First-principles data

According to DFT (PBEsol), the (001) LiBeN surface [P21/c] (11.8 Å film) has an ionization potential of 5.09 eV.

At the DFT (PBEsol) level, the (100) surface of KAuBr3 [C2/m] (10.8 Å film) shows an ionization potential of 5.37 eV.

According to MS0, the (110) ordered Ba0.5Sr0.5Te surface [P4/mmm] (17.0 Å film) has an ionization potential of 4.51 eV.

According to hybrid DFT (HSE06), the (11-20) ordered Rb0.8K0.2H surface [R-3m] (8.3 Å film) has an ionization potential of 3.85 eV.

At the HISS level, the (11-20) surface of YAgOSe [R-3m] (5.9 Å film) (remark: doubtful: the cells may differ in a second way, such as a distortion that only some of them made, so their differences needn't come from the stated change) shows an ionization potential of 5.61 eV.

At the DFT (LDA) level, a 2D form of ordered InTe0.5Se0.5 [P-3m1] (2 layers) shows an ionization potential of 5.60 eV.

At the v2-sregTM level, the (100) Cs2TeCl4Br2 surface [I4/mmm] (15.1 Å film) shows an ionization potential of 6.36 eV.

At the HSE12s+SOC level, the (110) surface of WTiO4 [Pmc21] (3.6 Å film) (remark: doubtful: this k-mesh is coarse for a metal) shows an ionization potential of 5.41 eV.

At the rVV10 level, a 2D form of InSb5Se4Te5 [Cm] (1 layer) (remark: doubtful) shows an ionization potential of 5.18 eV.

According to DFT (LDA), a sheet of gamma-H4NBr [P4/nmm] (1 layer) has an ionization potential of 7.25 eV.

According to TASK, the (101) surface of Tl2SeI4 [I4/mmm] (11.7 Å film) has an ionization potential of 5.54 eV.

At the mBEEF level, the (010) Na2ZrSe3 surface [C2/m] (17.9 Å film) shows an ionization potential of 6.09 eV.

At the r2SCAN+D4 level, a (11-20) film of In4P3As (about 10 Å thick ({110} on the underlying cubic axes), with N for the outermost As) shows an ionization potential of 5.24 eV.

At the hybrid DFT (HSE06) level, a neutral Te-on-Se antisite (Te_Se) (site 2 of 2) in a sheet of ReSeTe (36-atom cell) (remark: doubtful) shows an ionization potential of 5.32 eV.

According to HISS, the (100) surface of CdZn2STe2 [I-4m2] (8.4 Å film) has an ionization potential of 5.91 eV.

At the hybrid DFT (HSE06) level, a neutral S-on-Ga antisite (S_Ga) (next to 1 Ga, 2 S and 1 Se) in a sheet of ordered GaSe0.5S0.5 (32-atom cell) (remark: doubtful) shows an ionization potential of 6.27 eV.

According to HSE06+D3, a 2D form of SnTeS4 [C2/m] (2 layers) has an ionization potential of 6.21 eV.

According to HSE03, the (001) InRhO3 surface [Pnma] (7.9 Å film) has an ionization potential of 5.85 eV.

At the MS0 level, the (11-20) GaBNP surface [P3m1] (6.4 Å film) shows an ionization potential of 5.53 eV.

According to DFT (r2SCAN), the (100) Be3ZnO4 surface [I-42m] (10.0 Å film) has an ionization potential of 6.99 eV.

According to TASK, the (110) ordered Sn0.25Si0.25Ge0.5 surface [Imm2] (11.8 Å film, hydrogen-capped) has an ionization potential of 4.56 eV.

At the hybrid DFT (HSE06) level, the (11-20) Pb4SSe2Te surface [R3m] (4.3 Å film) shows an ionization potential of 5.19 eV.

According to r2SCAN+D3(BJ), a 2D form of VSnS4 [P2/c] (2 layers) has an ionization potential of 6.46 eV.

At the HISS level, the (100) ScAsS surface [P4/nmm] (7.3 Å film) shows an ionization potential of 5.51 eV.

According to DFT (PBEsol), the (010) Rb2CdZn2S4 surface [C2/m] (5.8 Å film) has an ionization potential of 3.74 eV.

At the r2SCAN+SOC level, the (010) surface of Ba2CaF6 [Immm] (5.9 Å film) shows an ionization potential of 8.24 eV.

At the hybrid DFT (HSE06) level, the (010) CsNa2F3 surface [Immm] (6.9 Å film) shows an ionization potential of 7.24 eV.

At the DFT (r2SCAN) level, the (11-20) K6O2Se surface [P-31m] (3.4 Å film) shows an ionization potential of 2.46 eV.

At the sX-LDA level, a 2D form of gold(I) iodide [C2/m] (4 layers) shows an ionization potential of 6.02 eV.

In the lab, HgSe (F-43m) shows an ionisation energy of 5.8 eV (photoelectric threshold). At the HSE06+D3 level, a 2D form of mercury selenide [Pnma] (2 layers) shows an ionization potential of 5.56 eV.

At the DFT (LDA) level, the (001) Rb2K2OBr2 surface [I4/mmm] (8.6 Å film) shows an ionization potential of 2.47 eV.

According to DFT (PBEsol), the (10-10) RbAgF2 surface [R-3m] (7.1 Å film) has an ionization potential of 5.10 eV.